## InMe3 adsorbed on bare monoclinic HfO2(001), undissociated, 0.95 molecules/nm²
r2SCAN+rVV10 results
remark: not checked against measurements; the surface is metastable, as it has a lower form
adsorption energy (negative if bound): -1.69 eV

## CH3F on trimethylsilylated α-cristobalite SiO2(101) (2.4 OSiMe3 and 2.4 OH per nm²), undissociated, 0.61 molecules/nm²
ωB97M-V//r2SCAN+rVV10 results
remark: not checked against measurements; one of several forms of this termination
adsorption energy (negative if bound): -0.42 eV

## AlF on Ru(0001)
r2SCAN+rVV10//rev-vdW-DF2 results
remark: the same calculation in rev-vdW-DF2 missed its lab check
adsorption energy (negative if bound): -3.41 eV
formation energy (against Al(s), HF(g) and H2(g)): -2.96 eV

## phenol adsorbed on amorphous Al2O3 with 7.2 OH per nm², undissociated, 0.90 molecules/nm²
r2SCAN+rVV10 results
remark: not checked against measurements; one small patch, and a learned potential made the glass; the surface is metastable, as it has a lower form
adsorption energy (negative if bound): -1.19 eV

## HfCl4 adsorbed on Si(111), with one H on each top Si atom, coverage 0.87 per nm², intact
rev-vdW-DF2//r2SCAN+rVV10 results
remark: not checked against measurements
adsorption energy (negative if bound): -0.35 eV

## CH3N(CH3)CH2C(CH3)O on Cu(111)
optB88-vdW//rev-vdW-DF2 results
remark: the same calculation in rev-vdW-DF2 missed its lab check
adsorption energy (negative if bound): -1.00 eV
formation energy (against CH4(g), H2O(g), NH3(g) and H2(g)): 4.34 eV

## SiI3OCH3 adsorbed on Si-terminated NbSi2(10-12)
RPBE//rev-vdW-DF2 results
remark: the same calculation in rev-vdW-DF2 missed its lab check
adsorption energy (negative if bound): 0.33 eV
formation energy (against CH4(g), H2O(g), SiH4(g), HI(g) and H2(g)): -0.83 eV

## W(NtBu)2(NMe2)2 adsorbed on fluorinated β-Ga2O3(010), with 2.9 terminal F and 8.7 bridging F per nm², undissociated, 0.49 molecules/nm²
rev-vdW-DF2//r2SCAN+rVV10 results
remark: not checked against measurements; the surface is metastable, as it has a lower form
adsorption energy (negative if bound): -2.67 eV

## SiF3CH3/t-WSi2(112) (Si-terminated)
r2SCAN+rVV10//rev-vdW-DF2 results
remark: the same calculation in rev-vdW-DF2 missed its lab check
adsorption energy (negative if bound): -0.34 eV
formation energy (against CH4(g), SiH4(g), HF(g) and H2(g)): -4.45 eV

## NH adsorbed on TiN(111), with a full layer of NH in the places of the next N, undissociated, 1.08 molecules/nm²
r2SCAN+rVV10 results
remark: not checked against measurements; an idealized termination; a bond of the surface opens
adsorption energy (negative if bound): -2.83 eV

## MoCl5 adsorbed on Mo(110) precovered with 5.3 H per nm², 1.12 nm² cell
optB88-vdW//rev-vdW-DF2 results
remark: the same calculation in rev-vdW-DF2 missed its lab check on clean surfaces; it may split as it lands
adsorption energy (negative if bound): -6.26 eV

## atomic F adsorbed on Si-terminated tetragonal MoSi2(112) precovered with 9.7 F per nm², 1.24 nm² cell
optB88-vdW//rev-vdW-DF2 results
remark: the same calculation in rev-vdW-DF2 missed its lab check on clean surfaces; the surface itself rearranges; may include a further rebuilding of the surface
adsorption energy (negative if bound): -4.80 eV
change in adsorption energy from the clean surface (positive if weaker): 0.79 eV

## SiMe4 adsorbed on bare Co(0001), undissociated, 1.19 molecules/nm²
vdW-DF2 results
remark: the same calculation in r2SCAN+rVV10 missed its lab check
adsorption energy (negative if bound): -0.36 eV

## HF adsorbed on a β-Si3N4(10-10) surface terminated with 4.5 NH2 nm⁻² and 4.5 NH nm⁻², undissociated, 0.76 molecules/nm²
HSE06-D3//r2SCAN+rVV10 results
remark: not checked against measurements
adsorption energy (negative if bound): -0.79 eV

## MoO2Cl2 on 4H-SiC(0001) terminated by one OH group per surface Si atom, undissociated, 1.02 molecules/nm²
HSE06-D3//r2SCAN+rVV10 results
remark: not checked against measurements; an idealized termination
adsorption energy (negative if bound): -0.52 eV

## SiMe3(OH) adsorbed on bare RuAl(110), undissociated, 1.00 molecules/nm²
vdW-DF2 results
remark: the same calculation in r2SCAN+rVV10 missed its lab check
adsorption energy (negative if bound): -0.66 eV